Calculated properties

Pt7Au [Fm-3m]; PET-OMAD-S (machine-learned potential) (remark: without LO-TO splitting); highest-frequency Γ mode without LO–TO splitting 198 1/cm
PtNi3Ge2Si2 [Pm]; DFT-PBEsol; electronic DOS in a window of about ±0.2 eV centered on the Fermi energy 0.309 states/eV per atom
CCr₂O [P6̄m2]; DFT-PBE (remark: doubtful); electronic DOS in a window of about ±0.2 eV centered on the Fermi energy 0.789 states/eV per atom; ⟨vF⟩ 3.453 10⁵ m/s
PdP2 [C2/c]; DFT-r2SCAN (remark: without LO-TO splitting); highest-frequency Γ mode without LO–TO splitting 462 1/cm
Fe₄N [R3̄m]; DFT-PBEsol; electronic DOS in a window of about ±0.2 eV centered on the Fermi energy 1.053 states/eV per atom; spin polarisation in the vicinity of the Fermi level 2.66 %; total-energy difference E − E_P4̄3m -158.7 meV atom⁻¹
2H-CSi, -2% biaxial strain parallel to (112̄0); DFT-PBEsol; lowest ω_opt(Γ) (< 0 if imaginary) 247.6 1/cm
cubic F₆FeZr, lattice parameters set to MnZrF₆ values; DFT-PBE; calculated VBM–CBM gap 0.00 eV
NbP [I41md]; DFT-PBE; average volume per atom 16.0 A^3/atom